Calculated properties

Within r²SCAN, GaSb (F-43m) with a substitutional zinc concentration of 1.1×10²¹ cm⁻³ (6.25% of the gallium sublattice) (neutral dopants in a periodic supercell, undoped r2SCAN+rVV10 lattice parameters) (remark: not checked against measurements) is found to have a calculated change in the band gap from the dopants' lattice strain alone of 0.028 eV.
Ga-site-doped GaAs (F-43m) with 3.4×10²⁰ Ca atoms per cm³ (1.56% of that sublattice) (neutral dopants in a periodic supercell, undoped r2SCAN lattice parameters) was studied in r²SCAN (remark: not checked against measurements), where its calculated change in the band gap from the dopants' lattice strain alone equals -0.060 eV.
Within r²SCAN, GaAs (F-43m) with a substitutional zirconium concentration of 1.4×10²¹ cm⁻³ (6.25% of the gallium sublattice) (neutral dopants in a periodic supercell, undoped r2SCAN lattice parameters) (remark: not checked against measurements) is found to have a calculated change in the band gap from the dopants' lattice strain alone of -0.157 eV.
P-site-doped AlP (F-43m) with 7.6×10²⁰ Ge atoms per cm³ (3.12% of that sublattice) (ordered neutral dopants, r2SCAN lattice parameters of the pristine host, site symmetry -43m) was studied in r²SCAN (remark: not checked against measurements; another form is close in energy, and other methods may prefer it), where its calculated change in the band gap from the dopants' lattice strain alone equals 0.010 eV.